{"formula": "Au at the Σ9 (221)[1-10] symmetric tilt grain boundary in fcc Cu", "case": "substituting on the most compressed Cu site, one solute atom per 0.77 nm²", "xc": "r2SCAN", "remark": "this method missed its lab check", "energy change on moving the solute from a substitutional site in bulk Cu to the segregation site [eV]": 0.06}